First-principles data

With PBE+D3(BJ), we obtain for a two-dimensional crystal of BiSb$_3$Se$_2$Te$_4$ in Cm (1 ML) an electron affinity (EA) of 4.3 eV.
Calculations on the (010) surface of Mg2ZnSi3N6 in Cm (9.2 Å film) with PW91 yield an electron affinity (EA) of 3.4 eV.
Calculations on a two-dimensional crystal of CdI2-type HfS$_2$ (thickness of 3 layers) with PBE+D3(BJ) yield an electron affinity (EA) of 5.2 eV.
Calculations on a (010) slab of InAl$_4$As$_4$Sb in Imm2 (film thickness 4.1 Å) with PBE yield an electron affinity (EA) of 3.5 eV.
With LDA, we obtain for a (11$\bar{2}$0) slab of GeSnSSe in R3m (film thickness 6.0 Å) an electron affinity (EA) of 4.3 eV.
With PBE, we obtain for the (11-20) surface of Si3Ge2Sn in P3m1 (4.1 Å film, hydrogen-capped) an electron affinity (EA) of 3.0 eV.
Calculations on a two-dimensional crystal of GaTe with PBE+D3 yield an electron affinity (EA) of 3.9 eV.
With PBE+D3, we obtain for a (11$\bar{2}$0) slab of Ga$_2$O$_3$ in R$\bar{3}$ (film thickness 7.6 Å) an electron affinity (EA) of 5.7 eV. In the lab, Ga2O3 (C2/m) shows an electron affinity of 4 eV (approximate).
With HSE06, we obtain for a (11$\bar{2}$0) slab of Mg$_2$SSe in P3m1 (film thickness 10.3 Å) an electron affinity (EA) of 3.0 eV.
With LAK, we obtain for a (001) slab of rock-salt YN (film thickness 7.3 Å) an electron affinity (EA) of 2.4 eV.
Calculations on a two-dimensional crystal of Hf$_3$S$_4$Se$_2$ in C2/m (1 ML) with PBE+D3(BJ) yield an electron affinity (EA) of 5.1 eV.
Calculations on the (110) surface of CsRbFCl in P4mm (12.6 Å film) with r2SCAN yield an electron affinity (EA) of 0.8 eV.
Calculations on a two-dimensional crystal of WMoO$_6$ in Pm (thickness of 2 layers) with rev-vdW-DF2 (remark: doubtful) yield an electron affinity (EA) of 7.2 eV.
Calculations on a sheet of In2PBr in Pmn21 (2 layers) with PBE+D3(BJ) yield an electron affinity (EA) of 5.3 eV.
With BLYP, we obtain for a (010) slab of Na$_2$CdCl$_4$ in Pbam (film thickness 11.8 Å) an electron affinity (EA) of 3.6 eV.
Calculations on the (11-20) surface of KHgSb in P63/mmc (7.2 Å film) with PBE yield an electron affinity (EA) of 3.6 eV.